Simulation summary

r²SCAN run on monoclinic Ca2Ag3Ga (space group Cm) finished: bulk modulus B_0 = 56 GPa
r2SCAN+rVV10 run on 2H-AgCoO2 (space group P6_3/mmc) finished: bulk modulus B_0 = 195 GPa
r²SCAN run on trigonal SrCu2GeS4 (space group P3_221) finished: bulk modulus B_0 = 65 GPa
r²SCAN run on orthorhombic Ag2ZnIn2S5 (space group C222_1) finished: bulk modulus B_0 = 63 GPa